First-principles data

gaseous Ir(O)H⁺, quartet, cation of: hydridooxoiridium by ωB97X-D3(BJ) => harmonic vibrational wavenumber (mode 1 of 3, in increasing order) 712 cm-1, harmonic vibrational wavenumber (mode 2 of 3, in increasing order) 972 cm-1, harmonic vibrational wavenumber (mode 3 of 3, in increasing order) 2395 cm-1
wurtzite ZnO in P63mc, F on O's site next to N on O's site, in its lowest form at each charge by DD-r2SCAN (remark: not checked against measurements) => lowest diagonal component of the elastic dipole tensor in its principal axes, for charge state +1 and a Fermi level at the valence band edge (positive if it swells the crystal) 4.3 eV, second-largest principal value of the elastic dipole tensor P_ij at q = +1 with the Fermi level at the valence band edge (positive sign for expansion) 6.8 eV, largest principal value of the elastic dipole tensor in charge state +1 with the Fermi level at the VBM (positive for lattice expansion) 8.6 eV